Compound  Space group  System  Functional  Remark  Result
Al<sub>2</sub>B<sub>2</sub>N<sub>3</sub>P  Pmm2, No. 25  under an applied pressure of 2 GPa  GLLB-SC  doubtful  m<sub>h</sub>* (harmonic average over directions) 1.021 m0
LuBiAl2O6  R3  -  PBE  -  m<sub>h</sub>* (harmonic average over directions) 1.610 m0
Al<sub>3</sub>Ga<sub>5</sub>Te<sub>8</sub>  P3m1, No. 156  -  PBE+D3(BJ)  -  m<sub>h</sub>* (harmonic average over directions) 0.216 m0
Ca<sub>3</sub>BN<sub>3</sub>  P4/mmm, No. 123  uniaxial strain ∥ [100]: +1.5%  PBEsol  doubtful  m<sub>h</sub>* (harmonic average over directions) 0.618 m0
SnGe<sub>2</sub>Si<sub>3</sub>N<sub>8</sub>  Pm, No. 6  +3.6% (001) biaxial strain, out-of-plane dimension fixed  GLLB-SC  doubtful  m<sub>h</sub>* (harmonic average over directions) 1.674 m0
MgCdZnS3  P3m1  -  r2SCAN  -  m<sub>h</sub>* (harmonic average over directions) 0.515 m0
SnGe<sub>4</sub>SeTe<sub>4</sub>  Cm, No. 8  -2% (010) biaxial strain  r2SCAN  doubtful: the k-points may have missed a band edge, or a crossing of bands  m<sub>h</sub>* (harmonic average over directions) 0.104 m0
Al<sub>2</sub>MnTe<sub>4</sub>  Fmm2, No. 42  -  PBE  doubtful  m<sub>h</sub>* (harmonic average over directions) 0.355 m0
TiSi<sub>6</sub>C<sub>7</sub>  R3m, No. 160  +1.5% (0001) biaxial strain  GFN1-xTB (tight binding)  -  m<sub>h</sub>* (harmonic average over directions) 1.460 m0
PbCl2-type tin(II) chloride  -  +3% (100) biaxial strain  GLLB-SC  -  m<sub>h</sub>* (harmonic average over directions) 1.232 m0
melilite-type CdBa<sub>2</sub>Ge<sub>2</sub>O<sub>7</sub>  -  same cell size and shape as Ba<sub>2</sub>ZnGe<sub>2</sub>O<sub>7</sub>  PBEsol  -  m<sub>h</sub>* (harmonic average over directions) 1.453 m0
Zn<sub>5</sub>HgSe<sub>6</sub>  Pm, No. 6  -  LDA  -  m<sub>h</sub>* (harmonic average over directions) 0.189 m0
Sb2SSeTe  R3m, rhombohedral  +0.75% (0001) biaxial strain  PBE+D3(BJ)  -  m<sub>h</sub>* (harmonic average over directions) 0.191 m0; strain-induced change in total energy 0.813 meV per atom; average in-plane normal stress (+ tensile, − compressive) 0.657 GPa
AlSc<sub>2</sub>N<sub>3</sub>  P-3m1, No. 164  -  WC  -  m<sub>h</sub>* (harmonic average over directions) 0.435 m0
LaTaO4  Cmc21  at 6 GPa  PBEsol  -  m<sub>h</sub>* (harmonic average over directions) 1.381 m0
GeSi<sub>4</sub>C<sub>5</sub>  I-4, No. 82  -  LDA  -  m<sub>h</sub>* (harmonic average over directions) 0.492 m0